DFT results

r²SCAN gives monoclinic SrMoSiO6 (P2/c, monoclinic) (spin polarisation off) a ρ_calc of 4.01 g cm⁻³ and an E_coh of 6.04 eV atom⁻¹. r²SCAN predicts that tetragonal Y2RuO5 (P42/m, tetragonal) has an average volume per atom of 13.3 Å^3/atom. r²SCAN gives monoclinic Zr8Cu15 (P21, monoclinic) (spin polarisation off) a ρ_calc of 7.82 g cm⁻³, an E_coh of 4.62 eV atom⁻¹ and a total density of states (TDOS) at EF of 0.627 per eV per atom. r²SCAN gives tetragonal Fe3Cu5 (P4/mmm, tetragonal) (remark: the magnetic order is undecided) a maximum local magnetic moment of 2.93 Bohr magnetons, a Js of 1.06 T, an unsigned degree of spin polarisation at EF of 50 % and an energy change from FM to the most stable non-FM ordering of 1 meV per magnetic atom. r²SCAN+rVV10 predicts that triclinic Al2HfS5 (P-1, triclinic) (spin polarisation off) has a calculated lowest direct bandgap of 1.73 eV. r²SCAN predicts that tetragonal Ni9Ge (P4/m, tetragonal) has a maximum local magnetic moment of 0.73 Bohr magnetons, a Js of 0.55 T, an unsigned degree of spin polarisation at EF of 67 % and an energy change from FM to the most stable non-FM ordering of 35 meV per magnetic atom. r²SCAN+rVV10 gives YCuNiS4 (Cm) a maximum local magnetic moment of 1.26 Bohr magnetons, a Js of 0.00 T, an unsigned degree of spin polarisation at EF of 97 % and an energy change from FM to the most stable non-FM ordering of -22 meV per magnetic atom. a learned potential predicts that InGeSb (Pnma) (pair: In Sb) has a ML-potential energy change for the most favourable interchange of two atoms (ML-relaxed cells, not DFT-relaxed) of 1.49 eV and a ΔE of the lowest-energy other atomic arrangement vs. the reference crystal by machine-learning force field (minimal cells, or any cell if clearly more stable than the reference, MLFF-relaxed and not DFT-relaxed) of 6 meV per atom. r²SCAN+U predicts that triclinic InGaTiO5 (P-1, triclinic) has a formation enthalpy of -2.48 eV atom⁻¹. PET-OMat, harmonic, on a structure that the potential relaxed and DFT didn't predicts that orthorhombic Sr2Co2ScN3 (Cmc21, orthorhombic) has a wavenumber of the lowest-lying q = 0 optical phonon computed with an ML potential (negative for an unstable mode) of 9 cm^-1, a highest Γ-point phonon frequency without LO-TO splitting (machine-learning potential) of 881 cm^-1, a lowest phonon frequency at cell-doubling wavevectors from a machine-learning potential (negative if imaginary) of 4 cm^-1, a largest imaginary phonon frequency from a machine-learning potential (given as negative, 0 if none) of 0 cm^-1, a maximum phonon frequency (machine-learning potential) of 898 cm^-1 and an average vibrational frequency calculated with a machine-learned force field of 302 cm^-1. r²SCAN gives hexagonal ScHfFe6 (P-6m2, hexagonal) a modulus of elasticity in shear of 79 GPa and a tensile modulus of 201 GPa. r²SCAN gives tetragonal Co3Ga4 (P4/mmm, tetragonal) a stabilization energy of the best altermagnetic state over the best non-altermagnetic state of -27.8 meV per magnetic atom. r²SCAN linear response gives rhombohedral VSiO3 (R-3, rhombohedral) a linear-response magnon speed of 90.5 km s⁻¹. r²SCANh gives tetragonal FeV2O4 (I41/amd, tetragonal) a calculated band-gap energy of 1.17 eV. r²SCAN gives monoclinic Cu3RuO4 (P2/m, monoclinic) a calculated band-gap energy of 0.00 eV. r²SCAN predicts that tetragonal YSc2Ge (P42/n, tetragonal) has a total magnetic moment per atom of 0.00 μB/atom.